First-principles data

r2SCAN gives AgScSi2 [P4/nmm, #129] a ΔHf of -0.23 eV/atom.
AM05 predicts that InZn2La4 [R-3m, #166] (remark: doubtful: it includes the strain energy of another functional's geometry) has a ΔHf of -0.22 eV/atom.